DFT-r2SCAN gives the (100) surface plane of ordered HgSe₀.₈Te₀.₂ in #119 (8.8 Å thick layer) an ionization potential (IP) of 5.38 eV.